Calculated properties

We ran r2SCAN+rVV10 on the etch step (*Si)2(*SiH)Si(OH) + H2O(g) → (*Si)2Si(OH)2 + *SiH2 (H2O breaking the Si-Si dimer bond) on Si(100)-(2×1) bearing one H and one OH per dimer, with the OH groups lined up along one side of the row (1.18 nm² cell) (remark: this method missed its lab check on barriers) and found that its intrinsic barrier from the adsorbed state is 1.45 eV, its saddle-point energy relative to the separated reactants is 0.79 eV and its backward reaction barrier is 1.83 eV. We ran binary-encounter-Bethe (BEB) theory on Hartree-Fock orbitals with an ωB97M-V threshold on gaseous VO(NH2) (name: amidooxovanadium) (remark: not checked against measurements; its ionization threshold is unsure; Hartree-Fock's electronic state may differ from DFT's) and found that its total ionization cross section at an incident electron energy of 10 eV is 0.172 Å², its total ionization cross section at an incident electron energy of 12 eV is 0.463 Å², its total ionization cross section at an incident electron energy of 15 eV is 1.32 Å², its total ionization cross section at an incident electron energy of 20 eV is 2.96 Å², its total ionization cross section at an incident electron energy of 30 eV is 5.17 Å² and its total ionization cross section at an incident electron energy of 50 eV is 7.10 Å². When Ti at the B position in c-BN (in the growth that favours it most, with chemical potentials relative to the elements of -1.97 eV for Ti and -0.7 eV for B) is calculated with r2SCAN with HSE06 band edges (remark: not converged with the cell's size; not checked against measurements), the energy of formation for net charge +1 with the electron chemical potential at the VBM is 3.89 eV, the energy of formation for net charge 0 with the electron chemical potential at the VBM is 7.53 eV, the energy of formation for net charge -1 with the electron chemical potential at the VBM is 13.09 eV and the defect formation enthalpy with the Fermi energy at midgap is 6.78 eV. We ran PBEsol on r2SCAN geometries on an extra Cu atom in amorphous SiOₓ with x = 1.75 (charge -1, Fermi level at mid-gap, mean over cells' lowest sites) (remark: not checked against measurements; the glass is a bond-switching model) and found that its formation energy with μ_Cu = E(bulk Cu) is 3.73 eV and its insertion energy relative to an isolated Cu atom is -0.34 eV. We ran rev-vdW-DF2//r2SCAN+rVV10 on NbCl5 adsorbed on hydroxylated monoclinic HfO2(-111), with 2.3 terminal OH and 2.3 bridging OH per nm² (coverage 0.76 per nm², intact) (remark: not checked against measurements; a bond of the surface opens) and found that its adsorbate binding energy E_b (more negative = stronger binding) is -2.47 eV. When an ordered monolayer of the phosphonic acid C10H6F17O3P (R-PO(OH)2 → RPO3* + H2, R = 1H,1H,2H,2H-perfluorodecyl) on (0001) face of bare ruthenium (2.65 molecules per nm², 1 per cell) is calculated with rev-vdW-DF2 (remark: this kind of calculation missed its lab check; such tilts were far too large), the chain tilt angle from the surface normal is 47 °. When a 6-atom Ta cluster on hydroxylated α-Al2O3(0001), with 15.3 bridging OH per nm² (lowest heaped or upright form) is calculated with r2SCAN+rVV10, the min. d(Ta–Ta), intracluster is 2.48 Å, the closest contact with a surface O atom is 2.24 Å, the overall charge state of the cluster from Bader charge analysis is 0.30 e, the m_s of the cluster (Hirshfeld, net) is 0.0 μ_B and the cluster adhesion energy referenced to the unrelaxed gas-phase cluster in its supported shape (positive means bound) is 3.31 eV. When gaseous TiOBr2 (name: dibromooxotitanium) is calculated with ωB97M-V//ωB97X-D3(BJ), the proportion of Br 4p character in the vertically ionised molecular orbital is 93 %, the proportion of O 2p character in the vertically ionised molecular orbital is 7 % and the rms radius of the hole orbital for vertical ionization is 2.3 Å. When a Ga atom (with a share of the trapped electrons; neighbours O at 1.86, 1.88 and 2.01 Å; nearest metal In at 2.70 Å; 1.6 Å from the defect) at an O vacancy (charge 0; the missing O was bonded to 1 In and 2 Ga; nearest metals Ga at 1.6 Å, In at 1.6 Å, Ga at 2.7 Å, Ga at 3.0 Å and In at 3.2 Å) in amorphous In-Ga oxide (In:Ga = 1:1) is calculated with r2SCAN ΔSCF (remark: not checked against measurements; a learned potential made the glass), the core-electron binding energy shift ΔCEBE of Ga 2p from the Ga mean in the defect-free film is -1.03 eV. When the gas-phase ion-pair formation e⁻ + RuH4 → RuH3⁺ (rearranged) + H⁻ + e⁻ is calculated with ωB97M-V//ωB97X-D3(BJ) (remark: not checked against measurements), the thermochemical reaction threshold ΔE(0 K) is 9.76 eV. We ran ωB97M-V/SMD//B3LYP-D4 on the aqueous oxidation of the Ge-Ge bond of Ge(GeH3)2F-GeH3 (a cluster model of germanium) by HO2⁻ (3 further explicit waters, etchant at 1 mol/L, multistep oxidation) (remark: this method missed its lab check; no saddle was found, so a constrained structure stands in for it) and found that its electronic energy of the first saddle point (Ge–O bond formation) measured from the separated reactants is -34.2 kJ/mol. We ran PBEsol + Boltzmann transport with a constant mean free path on YTe2 (P4/nmm) (r2SCAN structure) (remark: the same calculation in r2SCAN missed its lab check; without dispersion, so weakly bound layers or chains may lie too far apart; may not be converged; so anisotropic that a polycrystal's value can lie far from the mean; numerically unsure, as it hardly conducts in one direction) and found that its apparent carrier density 1/(e·abs(⟨R_H⟩)) at 295 K is 0.425 ×10²² cm⁻³.